## rutile tin dioxide
DFT (LDA) results
directional harmonic mean hole mass ⟨1/mh*⟩⁻¹: 1.364 m0

## Na4HCl3 in Pm-3m
rSCAN results
remark: doubtful
directional harmonic mean hole mass ⟨1/mh*⟩⁻¹: 4.534 m0